First-principles data

Compound & Case & Theory & Remark & Thermodynamically stable charge state for all Fermi levels in the In$_{0.5}$Ga$_{0.5}$As gap [e] \\
\hline
interstitial O near the interface of Al2O3 on cation-terminated In0.5Ga0.5As(001) & 5.8 Å into the amorphous Al2O3 from interface 1, the upper cation-terminated (001) face of In0.5Ga0.5As against Al2O3, bonded to 2 Al + 1 O at charge 0, bonded to 3 Al at charge -2 & HSE06 & one site in one model; shallow levels aren't counted; includes a wider rearrangement of the stack & -2 \\